Simulation summary

Q: What does DFT-r2SCAN give for an added P atom in a-Ti$_{35}$Al$_{15}$N$_{50}$ (inserted into the largest voids, then relaxed, average over sites) (remark: not checked against measurements; a learned potential made the glass)?
A: The solution energy (against bulk P) is -0.06 eV.

Q: What does transition-state theory on r²SCAN+rVV10 give for the reaction SnH3* + H* → SnH2* + H2(g) (elimination from an adsorbed fragment; the group's H leaves with the other site's H) at two bonded surface atoms (Si-SnH3 and Si-H) on silicon (110) passivated with hydrogen except at the sites involved (slab area 1.25 nm² per cell) (remark: not checked against measurements)?
A: The log10 of the rate constant of crossing the barrier in s⁻¹ (400 °C) is -1.1, the log10 of the rate constant of crossing the barrier in s⁻¹ (600 °C) is 2.2, the log10 of the rate constant of crossing the barrier in s⁻¹ (800 °C) is 4.3 and the log10 of the rate constant of crossing the barrier in s⁻¹ (1000 °C) is 5.8.